Calculations on NV (charge state −1, cap = Ge) in zinc-blende SiC with strain components (+1%, +1%, 0%) and isotope fractions [¹³C] = 1.8% and [²⁹Si] = 1.6% with r2SCAN broken-symmetry total energies yield an energy of the singlet state above the triplet of 0.17 eV.

With r2SCAN with broken-symmetry determinants, we obtain for NV⁻ in (−0.5, −0.5, +0.25)%-strained diamond an energy of the singlet state above the triplet of 0.30 eV.